Simulation summary

hydroxylated α-cristobalite SiO2(101) with 4.9 single silanols per nm², reaction O-W(NtBu)2(NMe2)* + OH → O-W(NtBu)2(OH)* + NMe2 (ligand's substitution by a radical; following O-H* + W(NtBu)2(NMe2)2 → O-W(NtBu)2(NMe2)* + HNMe2; the grafted W is bonded to one O of the surface), A = 1.63 nm² per surface cell | r²SCAN+rVV10 | ZPE correction to the transition state energy, referenced to the separated reactants 0.06 eV | zero-point vibrational energy (ZPVE) correction to the reaction energy between separated reactants and separated products -0.01 eV
hydrogenated amorphous carbon (a-C:H) with 36% H (modelled as C96H54), reaction C=C + HBr → C(Br)-CH of one molecule with one C=C bond, at one 1.35 Å bond picked for a low transition state, with the attacked C bonded to 1 H and 2 C, and the double bond's other C to 1 H and 2 C at angles of 118° and 125° to the bond | r²SCAN+rVV10 (remark: the glass is a bond-switching model; the highest of 2 saddles) | zero-point energy (ZPE) contribution to the transition state energy, referenced to the isolated molecule and the empty glass 0.16 eV
hydroxylated monoclinic HfO2(-111) with 2.3 terminal and 2.3 bridging OH/nm², reaction O-H* + Cu(hfac)(vtms) → O-Cu(vtms)* + Hhfac (first ligand exchange; vtms = vinyltrimethylsilane), A = 1.31 nm² per surface cell | r²SCAN+rVV10 | ZPE correction to the transition state energy, referenced to the separated reactants -0.02 eV | zero-point vibrational energy (ZPVE) correction to the reaction energy between separated reactants and separated products 0.02 eV
a-SnO2, reaction Sn-O + CH3OH → Sn-OCH3 + H-O of one molecule with one Sn-O bond, at one 2.09 Å bond selected for low product energy, attacked Sn coordinated by 6 O, leaving O by 3 Sn, Sn–O–Sn angles of 106° and 124° to the breaking bond | r²SCAN+rVV10 (remark: a learned potential made the glass; a higher saddle may lie on the way) | zero-point energy (ZPE) contribution to the transition state energy, referenced to the isolated molecule and the empty glass 0.12 eV
amorphous As2Se3, reaction As-Se + HF → As-F + H-Se of one molecule with one As-Se bond, at one 2.43 Å bond picked for a low product, with the attacked As bonded to 3 Se, and the leaving Se to 2 As at an angle of 88° to the bond | r²SCAN+rVV10 (remark: a learned potential made the glass; other bonds change too; the highest of 3 saddles) | zero-point energy (ZPE) contribution to the transition state energy, referenced to the isolated molecule and the empty glass -0.05 eV
hydrogenated amorphous silicon carbide (SiC:H) with 42% H (modelled as Si40C44H60), reaction Si-C + HBr → Si-Br + H-C of one molecule with one Si-C bond, at one 1.88 Å bond picked as typical, with the attacked Si bonded to 4 C, and the leaving C to 2 H and 2 Si at angles of 107°, 108° and 111° to the bond | r²SCAN+rVV10 (remark: the glass is a bond-switching model; a higher saddle may lie on the way) | zero-point energy (ZPE) contribution to the transition state energy, referenced to the isolated molecule and the empty glass 0.13 eV
a-GeSe, reaction Ge-Se + H2 → Ge-H + H-Se of one molecule with one Ge-Se bond, a 2.38 Å bond chosen as representative, in a 105° Ge–Se–Ge bridge, with 2 Se and 2 Ge on the attacked Ge and 2 Ge on the leaving Se | r²SCAN+rVV10 (remark: a learned potential made the glass; other bonds change too; rough, as the saddle's unstable mode wasn't resolved) | zero-point energy (ZPE) contribution to the transition state energy, referenced to the isolated molecule and the empty glass 0.09 eV
amorphous GeSe2, reaction Ge-Se + HBr → Ge-Br + H-Se of one molecule with one Ge-Se bond, at one 2.51 Å bond picked as typical, with the attacked Ge bonded to 3 Se and 1 Ge, and the leaving Se to 3 Ge at angles of 105° and 111° to the bond | r²SCAN+rVV10 (remark: a learned potential made the glass; the highest of 2 saddles; a higher saddle may lie on the way) | zero-point energy (ZPE) contribution to the transition state energy, referenced to the isolated molecule and the empty glass -0.03 eV
a-HfSiO4, reaction Hf-O + CH3OH → Hf-OCH3 + H-O of one molecule with one Hf-O bond, scissile bond 1.98 Å, one site picked for a low-lying TS, Hf reaction center bound to 6 O, departing O bound to 1 Si and 1 Hf at 142° from the scissile bond | r²SCAN+rVV10 (remark: a learned potential made the glass; other bonds change too; the attacked bond doesn't fully break; a higher saddle may lie on the way) | zero-point energy (ZPE) contribution to the transition state energy, referenced to the isolated molecule and the empty glass 0.00 eV
a-TeO2, reaction Te-O + H2O → Te-OH + H-O of one molecule with one Te-O bond, for one 2.11 Å Te–O bond chosen for its low-energy transition state, attacked Te coordinated by 4 O, leaving O by 2 Te, Te–O–Te angle 125° | r²SCAN+rVV10 (remark: a learned potential made the glass; other bonds change too) | zero-point energy (ZPE) contribution to the transition state energy, referenced to the isolated molecule and the empty glass -0.01 eV | ΔE_ZPE for the reaction (starting from the free gas and the empty glass) 0.08 eV
a-GeS2, reaction S-S + HBr → S-Br + H-S of one molecule with one S-S bond, single 2.05 Å S–S bond, a low-TS choice, attacked S linked to 1 S and 1 Ge, leaving S linked to 1 S and 1 Ge at an angle of 101° to the bond | r²SCAN+rVV10 (remark: a learned potential made the glass; other bonds change too; the highest of 2 saddles) | zero-point energy (ZPE) contribution to the transition state energy, referenced to the isolated molecule and the empty glass 0.00 eV
amorphous HfAl2O5, reaction Hf-O + H2 → Hf-H + H-O of one molecule with one Hf-O bond, at one 1.93 Å bond picked for a low transition state, with the attacked Hf bonded to 7 O, and the leaving O to 2 Hf at an angle of 150° to the bond | r²SCAN+rVV10 (remark: a learned potential made the glass; rough, as the saddle's unstable mode wasn't resolved; the attacked bond doesn't fully break) | zero-point energy (ZPE) contribution to the transition state energy, referenced to the isolated molecule and the empty glass 0.17 eV
amorphous SiOCN with 11 at.% H (Si40O40N18C10H14 model), reaction Si-O + HCl → Si-Cl + H-O of one molecule with one Si-O bond, scissile bond of 1.62 Å chosen to give a low-energy transition structure, attacked Si center bearing 3 O and 1 N, departing O 2-fold coordinated by Si with a bond angle of 111° | r²SCAN+rVV10 (remark: the glass is a bond-switching model; rough, as the saddle's unstable mode wasn't resolved; the attacked bond doesn't fully break) | zero-point energy (ZPE) contribution to the transition state energy, referenced to the isolated molecule and the empty glass 0.13 eV